Calculated properties

alpha-quartz silica (No. 154), cadmium at the silicon position (CdSi), net spin 0 μB at charge 0 and 1 μB at charge -1
functional: r2SCAN
remark: it has rearranged away from the named sites; a lower electronic state was found; one vibration describes it poorly; such values missed their lab check
SHR in charge state 0, from the geometry of charge state -1: 28
accepting-mode phonon energy ħΩ for charge state 0, along the 0/-1 configuration coordinate: 31 meV
SHR in charge state -1, from the geometry of charge state 0: 160
accepting-mode phonon energy ħΩ for charge state -1, along the 0/-1 configuration coordinate: 29 meV

MgO (magnesium oxide), phosphorus at the oxygen position (PO), net spin 1 μB at charge +2 and 2 μB at charge +1
functional: DD-r²SCAN
remark: one charge is never the lowest (negative U); a lower electronic state was found; one vibration describes it poorly; such values missed their lab check
SHR in charge state +2, from the geometry of charge state +1: 25
accepting-mode phonon energy ħΩ for charge state +2, along the +2/+1 configuration coordinate: 75 meV
SHR in charge state +1, from the geometry of charge state +2: 87
accepting-mode phonon energy ħΩ for charge state +1, along the +2/+1 configuration coordinate: 38 meV
emission linewidth at 0 K for electron capture by the +2 charge state: 0.70 eV

β-Si3N4 (P63/m), Se on N's site, on the N site with 3 Si neighbours at a mean 1.73 Å, net spin 0 μB at charge +1 and 1 μB at charge 0, in a metastable form at charge +1
functional: r2SCAN
remark: one charge is never the lowest (negative U); one vibration describes it poorly; from an extrapolated curve; such values missed their lab check
SHR in charge state 0, from the geometry of charge state +1: 61

monoclinic hafnium oxide (No. 14), interstitial nitrogen (N_i), net spin 0 μB at charge -1 and 1 μB at charge -2
functional: HSE06
remark: one charge is never the lowest (negative U); one vibration describes it poorly; such values missed their lab check
SHR in charge state -1, from the geometry of charge state -2: 90
accepting-mode phonon energy ħΩ for charge state -1, along the -1/-2 configuration coordinate: 32 meV
accepting-mode phonon energy ħΩ for charge state -2, along the -1/-2 configuration coordinate: 30 meV

GaN (gallium nitride), arsenic at the gallium position (AsGa), net spin 1 μB at charge +1 and 0 μB at charge 0
functional: r2SCAN
remark: one charge is never the lowest (negative U); one vibration describes it poorly; such values missed their lab check
SHR in charge state +1, from the geometry of charge state 0: 45
accepting-mode phonon energy ħΩ for charge state +1, along the +1/0 configuration coordinate: 26 meV
accepting-mode phonon energy ħΩ for charge state 0, along the +1/0 configuration coordinate: 32 meV
luminescence band width at 0 K for capture of a hole by the defect with charge 0: 0.44 eV

alpha-alumina (No. 167), interstitial carbon (C_i), net spin 0 μB at charge +4 and 1 μB at charge +3, in a metastable form at charge +3
functional: r2SCAN
remark: the same atoms are lower as another defect; an unsure charge correction; one vibration describes it poorly; from an extrapolated curve; such values missed their lab check
SHR in charge state +3, from the geometry of charge state +4: 88

4H-silicon carbide, nitrogen–hydrogen complex (N_C–H_i), on the quasi-cubic site of C, net spin 0 μB at charge +2 and 1 μB at charge +1
functional: r2SCAN
remark: a lower electronic state was found; it has rearranged away from the named sites; one charge is never the lowest (negative U); the pair isn't bound at some charges; one vibration describes it poorly; from an extrapolated curve; such values missed their lab check
SHR in charge state +1, from the geometry of charge state +2: 21

InGaZnO4 (P2/m), S on O's site, with its cations ordered, on the O site with 2 Ga + 2 Zn neighbours at a mean 2.03 Å, net spin 0 μB at charge +2 and 1 μB at charge +1, in a metastable form at charge +2
functional: HSE06
remark: one charge is never the lowest (negative U); a lower electronic state was found; one vibration describes it poorly; from an extrapolated curve; such values missed their lab check
SHR in charge state +1, from the geometry of charge state +2: 140

InP (indium phosphide), phosphorus-site vacancy (VP), net spin 1 μB at charge +2 and 0 μB at charge +1
functional: r2SCAN
remark: one charge is never the lowest (negative U); one vibration describes it poorly; one charge would lose its carrier to a band; from an extrapolated curve; such values missed their lab check
SHR in charge state +2, from the geometry of charge state +1: 82

monoclinic gallium oxide, interstitial carbon (C_i), net spin 1 μB at charge +3 and 0 μB at charge +2, in a metastable form at charge +2
functional: DD-r²SCAN
remark: one charge is never the lowest (negative U); a lower electronic state was found; one vibration describes it poorly; such values missed their lab check
SHR in charge state +3, from the geometry of charge state +2: 68
accepting-mode phonon energy ħΩ for charge state +3, along the +3/+2 configuration coordinate: 32 meV
SHR in charge state +2, from the geometry of charge state +3: 55
accepting-mode phonon energy ħΩ for charge state +2, along the +3/+2 configuration coordinate: 39 meV

monoclinic zirconia (No. 14), rhodium at the zirconium position (RhZr), net spin 1 μB at charge -4 and 0 μB at charge -5, in a metastable form at charge -4
functional: r2SCAN
remark: one charge is never the lowest (negative U); it has rearranged away from the named sites; a lower electronic state was found; one vibration describes it poorly; such values missed their lab check
SHR in charge state -4, from the geometry of charge state -5: 54
accepting-mode phonon energy ħΩ for charge state -4, along the -4/-5 configuration coordinate: 15 meV
SHR in charge state -5, from the geometry of charge state -4: 68
accepting-mode phonon energy ħΩ for charge state -5, along the -4/-5 configuration coordinate: 19 meV

AlN (aluminum nitride), germanium at the nitrogen position (GeN), net spin 0 μB at charge +5 and 1 μB at charge +4
functional: r2SCAN
remark: one charge is never the lowest (negative U); an unsure charge correction; one vibration describes it poorly; such values missed their lab check
SHR in charge state +5, from the geometry of charge state +4: 53
accepting-mode phonon energy ħΩ for charge state +5, along the +5/+4 configuration coordinate: 29 meV
SHR in charge state +4, from the geometry of charge state +5: 69
accepting-mode phonon energy ħΩ for charge state +4, along the +5/+4 configuration coordinate: 19 meV